First-principles data

Q: What does LAK on r2SCAN geometries give for an O atom (bonded to 1 In and 2 Ga; 2.53 Å from the defect) at an O vacancy holding one H (charge +1; as H on metal; the missing O was bonded to 3 Ga; nearest metals Ga at 1.8 Å, Ga at 2.2 Å, Ga at 2.3 Å, Ga at 2.8 Å and Ga at 3.4 Å) in amorphous In-Ga mixed oxide with a molar In-to-Ga ratio of 1:5 (remark: such values missed their lab check; a learned potential made the glass)?
A: The quadrupole coupling C_Q of ¹⁷O is 4.24 MHz.

Q: What does harmonic transition-state theory on r2SCAN+rVV10//rev-vdW-DF2 give for Al(C$_{2}$H$_{5}$)$_{2}$* + CuI* -> Al(C$_{2}$H$_{5}$)$_{2}$I* + Cu* on Al-terminated θ-CuAl$_{2}$ (001) (remark: the same calculation in rev-vdW-DF2 missed its lab check on barriers; the surface itself rearranges)?
A: The log10 of the backward rate constant in s⁻¹ (300 °C, per site at unit coverages) is 5.3.

Task: estimate the r2SCAN-D4/SMD//B3LYP-D4 result for the breaking of the Si-N bond by F⁻(aq) in silicon nitride modeled as the cluster Si(NHSiH$_{3}$)F$_{2}$-NHSiH$_{3}$ (with 3 extra explicit water molecules and 1 M etchant, via an associative route) (remark: this method missed its lab check; ωB97M-V's Si-N barriers are far below those from measured etch rates).
Answer: Gibbs energy barrier at 25 °C (largest rise from the reactants or any minimum reached first, even off the path) 60.4 kJ/mol and log10 of the Eyring rate per bond in s⁻¹ (25 °C, 1 mol/L of etchant) 2.2

Task: estimate the r2SCAN + T-matrix and Boltzmann transport result for S on C's site in C [Fd-3m] (charge +1, 1 unpaired electron, no free-carrier scattering, 1e20 defects/cm³) (remark: this method missed its lab check on dopants that give free carriers; leaves out scattering by the defect's spin or reorientation).
Answer: reduction of the lattice thermal conductivity at 300 K 75 % and added thermal resistivity at 300 K 1.3 m K/kW

Q: What does ωB97M-V//ωB97X-D3(BJ) give for the gas-phase dissociation CHClI⁺ → CClI⁺ + H (remark: not checked against measurements)?
A: The dissociation energy at 0 K is 4.39 eV.

Task: estimate the r2SCAN + spin-orbit coupling result for Al$_{3}$Pd$_{2}$La [P6/mmm, no. 191] (r²SCAN geometry).
Answer: product ρλ of resistivity and mean free path (constant mean free path, along a) 10.8 ×10⁻¹⁶ Ω m², product ρλ of resistivity and mean free path (constant mean free path, along c) 15.6 ×10⁻¹⁶ Ω m² and product ρλ of resistivity and mean free path (constant mean free path, from the conductivity's mean over directions) 12.0 ×10⁻¹⁶ Ω m²

Q: What does one-shot HSE06 on r2SCAN+rVV10 orbitals and geometries give for a slab model of the tetragonal Hf$_{0.5}$Zr$_{0.5}$O$_{2}$ (112) surface (P42/nmc, free-standing, 8 cation layers) (indexed using lattice parameters 3.6, 3.6 and 5.2 Å, alternating planes of hafnium and zirconium, uptake of 3 HF per 37 Å² cell on each face) (remark: not checked against measurements)?
A: The energy of the crystal that it was cut from relative to the bulk monoclinic (P21/c) phase is 125.9 meV per cation.

Task: estimate the r2SCAN+rVV10 result for the reaction Ni(hfac)* + Cl* → Ni vacancy + NiCl(hfac)(g) at a top Ni atom (originally bonded to 5 Cl) on (10$\bar{1}$4) facet of NiCl$_{2}$ (cell area 1.44 nm²) (remark: not checked against measurements).
Answer: desorption energy of the etch product 2.81 eV

Task: estimate the rev-vdW-DF2 result for the reaction Nb(CH$_{3}$)* → Nb* + CH$_{3}$* on Si-terminated NbSi$_{2}$(10$\bar{1}$2) (remark: the saddle has no imaginary mode on a rigid slab; an earlier saddle may be higher; the saddle is mainly another motion than the bond's breaking).
Answer: Nb-C distance in the transition state (breaking bond) 3.86 Å, net Bader charge on the adsorbate in the transition state 0.05 e and zero-point correction to the forward barrier 0.06 eV

Task: estimate the ωB97X-D3(BJ) result for gaseous GeH2(CO)⁻ (doublet, anion of: carbonyldihydridogermanium).
Answer: Hirshfeld charge on the Ge atom -0.28 e, Hirshfeld charge on each H atom -0.15 e, Hirshfeld charge on the carbonyl ligand -0.43 e, Hirshfeld spin population on the Ge atom 0.26, Hirshfeld spin population on each H atom 0.01 and Hirshfeld spin population on the carbonyl ligand 0.72

Q: What does r2SCAN ΔSCF on r2SCAN+rVV10 geometries give for a surface Al atom (bonded to 5 O, and to O of the adsorbate; 1.9 Å below the adsorbate-free surface's top heavy atom) beside intact adsorbed SiMe3(OMe) on amorphous Al$_{2}$O$_{3}$ with a surface OH density of 7.2 nm⁻² (adsorbed at an areal density of 0.90/nm²) (remark: its lab check passed, but had no case like this; one small patch, and a learned potential made the glass; the surface is metastable, as it has a lower form; its calibration, in a metal, may not carry over)?
A: The core-level Al 2p3/2 binding energy (from the vacuum level of the adsorbate-free surface, calibrated to one measured line) is 79.94 eV.

Task: estimate the PBEsol on r2SCAN+rVV10 geometries result for perovskite SrTiO3 with 2 Y for Ti and 1 O vacancy in 8 formula units (lowest arrangement found, stress-free, space group P1, pseudocubic axes a ≤ b ≤ c) (remark: not checked against measurements).
Answer: mean Born effective charge of Y along a 4.53 e, mean Born effective charge of Y along b 4.43 e, mean Born effective charge of Y along c 4.76 e, mean Born effective charge of O along a -2.68 e, mean Born effective charge of O along b -2.76 e and mean Born effective charge of O along c -2.58 e